compound & symmetry & case & experiment & theory & remark & electron band mass [m0] \\
\hline
InLuO3 & R-3c & - & - & SCAN & - & 0.29 \\
Ga4S3Se & - & two-dimensional (2D) nanosheet, uniaxially strained in-plane by -1.6%, normal to a shortest lattice vector & - & r²SCAN+D3(BJ) & - & 0.36 \\
Ge3N8Si3 & Cc & +3% (001) biaxial strain & - & GLLB-SC & - & 0.35 \\
SiO2 & P6222 & +1.5% biaxial strain in the (10-10) plane & SiO2 (amorphous): electron mass = 0.5 m_e (film, tunnelling effective mass, thermally grown thin oxide, Fowler-Nordheim tunnelling) & DFT-PBE & - & 0.52 \\
Ge3O8Sn & Cmmm & uniaxial strain ε = -4.5% along [001] & - & DFT-PBE & - & 0.23 \\
Rb3NbO8 & I-42m & -0.5% biaxial strain in the (100) plane & - & DFT-PBE & - & 2.25 \\
GeN4Sn2 & P21/m & uniaxial strain ε = +2% along [001] & - & AM05 & doubtful: the gap is so narrow that the bands may be inverted & 0.11 \\
Ba3HfO9Sn2 & P4/mmm & - & - & DFT-PBEsol & - & 0.25 \\
BiGaO3 & I4/mcm & - & - & mBJ & - & 0.32 \\
KAgO & I4/mmm & +3% shear strain between [110] and [001] & - & DFT-PBEsol & - & 0.55 \\
Hf3O8Sn & P-43m & - & - & DFT-PBEsol & doubtful & 0.72 \\
Li2NbO6Ta & C2 & uniaxial strain ε = +2% along [001] & - & DFT-PBEsol & doubtful & 2.78 \\